Simulation summary

## bare W(110), reaction [C6H5N]H* + AlEt3 → [C6H5N]AlEt2* + C2H6 (AlEt3 = triethylaluminium) at a full inhibitor layer of aniline (bound by aniline → C6H6N* + ½ H2; 2.7 per nm²), 1.48 nm² cell, gas at 10 Pa
transition-state theory on r2SCAN+rVV10 results
remark: not checked against measurements; with estimated vibrations
log10 of the desorption rate constant of the gaseous product in s⁻¹ at 250 °C: 11.7
log10 of the reactive sticking probability at 250 °C: -4.0